Computed values

[DFT-r2SCAN] Pd5Al2Ge in No. 55: quadrupole coupling size (Ge) = 30.7 MHz, highest NQR line (Ge) = 5.02 MHz
[r2SCAN+rVV10] C9H12N4O3 in No. 2: mean Bader charge (C) = 0.63 e, mean Bader charge (H) = 0.30 e, mean Bader charge (O) = -1.29 e, mean Bader charge (N) = -1.36 e
[DFT-r2SCAN] Rb3Pr2PmO6 in No. 12: formation energy = -2.8 eV per atom
[r2SCAN+rVV10] AuO in No. 14: energy above hull = 74 meV/atom, cohesive energy = 3.40 eV/atom, density = 12.19 g/cm³, formation energy with spin-orbit coupling = -0.094 eV/atom
[r2SCAN+rVV10] KPrGeS4 in No. 4: formation energy = -1.5 eV per atom
[r2SCAN+rVV10] Ba6Ag2Zn in No. 69: colour CIELAB (L*) = 75, colour CIELAB (a*) = 3, colour CIELAB (b*) = 9, colour CIELAB (C*) = 10
[DFT-r2SCAN] MgZn2F6 in No. 162: gap slope with pressure = 29.9 meV/GPa, calculated gap slope with log volume = -3.11 eV, calculated least direct gap slope with log volume = -3.87 eV, hydrostatic bulk modulus = 104 GPa
[DFT-r2SCAN] TaNb2Sn in No. 123: interband ε2 (3 eV) = 19, interband ε2 (5 eV) = 13
[DFT-r2SCAN] AuGaSb in No. 2: absorption of a small sphere in water (400 to 700 nm) = 10 μm²/μm³, absorption of a small sphere in water (700 to 1350 nm) = 2.5 μm²/μm³
[r2SCAN+rVV10] Cu2GeTe2 in C2/c: mean Bader charge (Cu) = 0.16 e, mean Bader charge (Ge) = 0.36 e, mean Bader charge (Te) = -0.34 e
[r2SCAN+rVV10] In15SnBi4 in No. 123: width of hyperbolic range = 0.00 eV, mean interband ε2 from 800 to 2500 nm = 68
[DFT-r2SCAN] Ta7Cr in R-3m: nearest neighbours (Cr–Cr) = 2.78 Å, nearest neighbours (Ta–Cr) = 2.80 Å, nearest neighbours (Ta–Ta) = 2.80 Å
[DFT-r2SCAN] Rb2PaF6 in No. 136: net magnetic moment = 0.1 μB per atom
[DFT-r2SCAN] Tl2Ag(CO3)2 in No. 12: net magnetic moment = 0.0 μB per atom
[DFT-r2SCAN] NiPt4CuGa2 in No. 123: electrons per atom (filled shells, Ga 4s) = 1.2, band centre from the Fermi level (filled shells, Ga 4s) = -7.88 eV, electrons per atom (filled shells, Ga 4p) = 2.4, band centre from the Fermi level (filled shells, Ga 4p) = -4.80 eV
[DFT-r2SCAN] V4AlC2Sb in No. 187: net magnetic moment = 0.0 μB per atom
[DFT-r2SCAN] Zr5Si4 in P41212: electrons per atom (filled shells, Zr 4d) = 3.2, band centre from the Fermi level (filled shells, Zr 4d) = -1.91 eV, electrons per atom (filled shells, Si 3p) = 2.9, band centre from the Fermi level (filled shells, Si 3p) = -2.88 eV
[DFT-r2SCAN] MgZrAgZn in No. 216: permittivity at 633 nm (ε1) = -2.0, permittivity at 633 nm (ε2) = 16
[DFT-r2SCAN] La2Rh2Ag in P4/mbm: width of hyperbolic range = 0.00 eV, mean interband ε2 from 800 to 2500 nm = 32
[DFT-r2SCAN] SrCu2F11 in No. 140: volume = 15 Å³ per atom
[DFT-r2SCAN] Ca3Th2UN6 in No. 12: states at Fermi level with spin-orbit coupling = 0.36 per eV per atom
[DFT-r2SCAN] Ni9IrGa2 in No. 123: magnetisation = 0.44 T, spin polarisation at Fermi level = -55 %
[r2SCAN+U+rVV10] Mn3SnBr8 in No. 166: mean electron effective mass = 2.70 electron masses
[DFT-r2SCAN] Y2NiPt3Ga2 in No. 156: volume = 18 Å³ per atom
[r2SCAN+U] Pr4V5Si4O22 in No. 2: elastic constant (C44) = 88.7 GPa, elastic constant (C55) = 56.1 GPa, elastic constant (C66) = 103 GPa, elastic constant (C14) = 2.0 GPa, elastic constant (C15) = 3.0 GPa, elastic constant (C16) = 3.9 GPa
[DFT-r2SCAN] Nb2WMo2 in No. 63: colour CIELAB (L*) = 81, colour CIELAB (a*) = 2, colour CIELAB (b*) = 0.00, colour CIELAB (C*) = 2
[DFT-r2SCAN] CaCu5 in No. 191: reflectance (450 nm) = 56 %, reflectance (550 nm) = 64 %, reflectance (633 nm) = 65 %, reflectance (650 nm) = 69 %
[r2SCAN+rVV10] Cs3Pb2NpSe6 in No. 12: formation energy = -1.2 eV per atom
[r2SCAN+rVV10] C35H24Cu2N2O14 in No. 2: distance to the next valence band of its spin = 0.56 eV
[DFT-r2SCAN] GdRh2B2C in No. 139: mean Bader charge (Gd) = 1.80 e, mean Bader charge (Rh) = -0.48 e, mean Bader charge (B) = 0.77 e, mean Bader charge (C) = -2.38 e
[DFT-HSE06] Na2BaAg2Sb2 in No. 166: calculated band gap = 0.3 eV
[DFT-r2SCAN] LaNiRhGa2 in P4/nmm: quadrupole coupling size (Ni) = 8.07 MHz, highest NQR line (Ni) = 4.03 MHz, field gradient Vzz (Rh) = 10.0 ×10²¹ V/m², field gradient's asymmetry (Rh) = 0.00